## Mg2Ga [Pnnm]
r²SCAN results
ΔH_f: -0.1 eV atom⁻¹
expt.: Mg2Ga (P-62c): formation enthalpy = -35.1 kJ/mol (referred to solid Mg and solid Ga)

## Li3GaGe2 [Cmcm]
r²SCAN results
smallest principal plasma frequency: 3.22 eV
largest principal plasma frequency: 8.88 eV
intraband plasma frequency for a-axis polarisation: 8.88 eV
b-axis plasma frequency: 3.22 eV
plasma frequency along the c axis: 3.48 eV
RMS Fermi velocity v_F,rms: 9.85 10⁵ m/s

## LuSc2Pt3 [Cmmm]
r²SCAN results
atomic volume: 18 A^3/atom

## CuHg2AlTe4 [I-42m], temperature: 300
derived from AMSET without the carriers' screening of phonons (r2SCAN's bands fitted to HSE06's, with spin-orbit coupling), and from the phonons' Boltzmann equation (r2SCAN) results
peak n-type ZT at 600 K with the lattice thermal conductivity scaled from 300 K: 0.33

## Be2AlPN4 [I-42m]
HSE results
atomic volume: 8 A^3/atom

## (111) LuZrHgIn5 surface [P4/mmm]
r²SCAN results
work function: 3.9 eV

## LiMn2Te3 [R3m]
r²SCAN results
atomic volume: 27 A^3/atom

## NiAs-type ScTe [P63/mmc]
r2SCAN+rVV10 results
E_p,mid/E_p,max of the three principal plasma energies: 0.71
solar absorptivity of a planar surface: 58 %
light transmittance τ_v of a layer of thickness 10 nm under daylight illumination: 63 %
plasmonic quality factor −ε_1/ε_2 at 1064 nm: 0.36
optical reflectivity at a wavelength of 1064 nm: 58 %
reflectance contrast between polarisations at 1064 nm: 1 points

## CrMoF6 [R-3]
r2SCAN+U+rVV10 results
atomic volume: 12 A^3/atom

## SnAs2 [Pbam], temperature: 900, bands: hse06, carriers: holes, doping: 19
strained cells' stresses (r2SCAN+rVV10) results
longitudinal modulus used as AMSET input: 43 GPa

## Ca5MnCl12 [C2/m]
r2SCAN+U+rVV10 results
remark: the magnetic order is undecided
maximum on-site magnetic moment: 4.53 μB
magnetic polarization J: 0.12 T
ferromagnetic stabilization energy relative to the lowest competing magnetic order: 0.0 meV per magnetic atom

## HgAs4 [P41212]
r²SCAN results
ΔH_f: 0.1 eV atom⁻¹